First-principles data

Calculations on TaP (P-6m2, #187) with r²SCAN yield a density of states within about 0.4 eV of the Fermi energy of 0.164 states/eV per atom.